Computed values

HgZnSSe (P3m1) by LDA => energy of formation -0.48 eV per atom
LuNbO4 (P-4m2) by r2SCAN (remark: doubtful: it includes the strain energy of another functional's geometry) => energy of formation -3.17 eV per atom